First-principles data

1. Mg5CdZn4Sn2 (I4/mmm): PET-OMAD-S (machine-learned potential) compression modulus 52 GPa
2. HfPd3Au2 (Cmmm): SevenNet-l3i5 (machine-learned potential) compression modulus 147 GPa
3. Mg4ZnS4Te (I-4): PBEsol compression modulus 56 GPa
4. Zn3SeTe2 (I-4m2): LDA compression modulus 65 GPa
5. LaSc2NSe2 (P-3m1): MACE-MPA-0 (machine-learned potential) compression modulus 90 GPa
6. Rb2PbSe2O8 (R-3m): PBEsol compression modulus 39 GPa
7. Nb2CuGe (P4/mmm): PBEsol compression modulus 182 GPa
8. Nb3TiC2N2 (Pmm2): PBEsol compression modulus 309 GPa